DFT results

According to rMS-RPBEl, post-perovskite Fe$_{2}$O$_{3}$ [Cmcm, no. 63] has a N(E) within ~0.2 eV of E$_{F}$ of 0.429 states/eV per atom, a spin polarization ratio near the Fermi energy of 42.63 % and a largest atomic spin magnetic moment of 4.060 μB. Experimentally, Fe2O3 (hematite, R-3c) has an ordered moment of 4.9 μB (for Fe, bulk). At the DFT (PBEsol) level, SrNbF$_{6}$ [Fm$\bar{3}$m, no. 225] (remark: doubtful: the average over energy may be far from the value at the Fermi level itself, and can even change the other way) shows a N(E) within ~0.2 eV of E$_{F}$ of 1.747 states/eV per atom. According to TM, Y$_{2}$Hf$_{2}$Ir$_{3}$ [R$\bar{3}$m, no. 166] has a N(E) within ~0.2 eV of E$_{F}$ of 0.371 states/eV per atom. At the hybrid DFT (HSE06) level, Ti$_{5}$Al$_{2}$C$_{3}$ MAX phase (biaxial ε$_{∥}$ = -1%, (11$\bar{2}$0) plane) shows a N(E) within ~0.2 eV of E$_{F}$ of 0.228 states/eV per atom. According to DFT (r2SCAN), V$_{2}$W$_{2}$Mo$_{3}$ [C2/m, no. 12] (biaxially strained by -2.25% in the (001) plane, cell otherwise fixed) has a N(E) within ~0.2 eV of E$_{F}$ of 0.473 states/eV per atom, an E$_{strain}$ of 31.55 meV atom⁻¹ and an average in-plane normal stress (+ tensile, − compressive) of -15.55 GPa. At the WC level, CuTi$_{2}$Te$_{4}$ [C2/m, no. 12] shows a N(E) within ~0.2 eV of E$_{F}$ of 0.781 states/eV per atom. According to rSCAN, Mn$_{3}$CoGa$_{4}$ [P4/mmm, no. 123] has a N(E) within ~0.2 eV of E$_{F}$ of 0.389 states/eV per atom, a spin polarization ratio near the Fermi energy of -13.50 % and a largest atomic spin magnetic moment of 2.786 μB. According to hybrid DFT (HSE06), Sc$_{4}$CoPd$_{2}$Zn [R$\bar{3}$m, no. 166] has a N(E) within ~0.2 eV of E$_{F}$ of 0.443 states/eV per atom. At the MS1 level, Ba$_{2}$CuAs$_{2}$ [Cmc2$_{1}$, no. 36] shows a N(E) within ~0.2 eV of E$_{F}$ of 0.594 states/eV per atom. At the DFT (PBEsol) level, Y2PbSi [Amm2] shows a N(E) within ~0.2 eV of E$_{F}$ of 0.518 states/eV per atom, a ⟨v$_{F}$⟩ of 4.514 10⁵ m/s, an isotropic shear modulus μ (Hill approximation) of 45.80 GPa, a modulus of elasticity (Hill average) of 114.8 GPa, a Poisson's ratio (Hill) of 0.253 and a longitudinal wave speed c$_{L}$ in a polycrystal of 4.449 km/s. At the hybrid DFT (HSE06) level, Ta$_{3}$CrAl$_{2}$C$_{2}$ [P3m1, no. 156] shows a N(E) within ~0.2 eV of E$_{F}$ of 0.276 states/eV per atom. According to r2SCAN+rVV10, TiNi$_{5}$ [Cmmm, no. 65] (biaxial ε$_{∥}$ = -1.5%, (001) plane) has a N(E) within ~0.2 eV of E$_{F}$ of 0.966 states/eV per atom, an E$_{strain}$ of 4.146 meV atom⁻¹ and an average in-plane normal stress (+ tensile, − compressive) of -4.246 GPa. According to DFT-LDA, BaZnInGa2 [Imm2] has a N(E) within ~0.2 eV of E$_{F}$ of 0.357 states/eV per atom. According to TM, Sr$_{3}$Pd [P6$_{3}$22, no. 182] (remark: doubtful: the average over energy may be far from the value at the Fermi level itself, and can even change the other way) has a N(E) within ~0.2 eV of E$_{F}$ of 0.619 states/eV per atom. At the DFT (r2SCAN) level, HfFeNiSi$_{2}$ [I$\bar{4}$m2, no. 119] shows a N(E) within ~0.2 eV of E$_{F}$ of 0.484 states/eV per atom. At the DFT (PBEsol) level, Sc$_{4}$PtCu$_{2}$Ga [R$\bar{3}$m, no. 166] shows a N(E) within ~0.2 eV of E$_{F}$ of 0.739 states/eV per atom, an isotropic shear modulus μ (Hill approximation) of 44.75 GPa, a modulus of elasticity (Hill average) of 117.9 GPa, a C$_{11}$ of 176.2 GPa, a C$_{12}$ of 80.96 GPa and a C$_{13}$ of 64.70 GPa.